First-principles data

ThRhAu (P4/nmm)
functional: GGA-PBEsol
electrical resistivity due to phonon scattering at 300 K along the least resistive direction: 16.55 μΩ·cm
ρ_max/ρ_min over crystal directions: 1.59
phonon-limited electrical resistivity at 77 K from the Ziman formula: 3.77 μΩ·cm
phonon-limited TCR at 300 K: 0.35 % per K
electron mean free time in the Drude model at 300 K: 17.7 fs
PBEsol plasma energy: 3.83 eV

CaZn2Ga2 (I4/mmm)
functional: GGA-PBEsol
electrical resistivity due to phonon scattering at 300 K along the least resistive direction: 9.39 μΩ·cm
ρ_max/ρ_min over crystal directions: 1.42
resistivity of a square wire of width 8 nm at 300 K: 21.0 μΩ·cm